amorphous HfO2 with 6.7 OH per nm², surface Hf atom (bonded to 6 O, and to O of the adsorbate; 3.3 Å below the adsorbate-free surface's top heavy atom) beside intact adsorbed Co(CO)3(NO), coverage 0.84 per nm²; PBEsol ΔSCF on r2SCAN+rVV10 geometries (remark: its lab check passed, but had no case like this; one small patch, and a learned potential made the glass; its calibration, in a metal, may not carry over; less sure, as electrons probably drifted into a level that the hole pulls down; less sure for a transition metal in a compound); binding energy Eb of the hafnium 4f7/2 level with respect to the vacuum level of the surface without adsorbates (calibrated to one measured line): 20.53 eV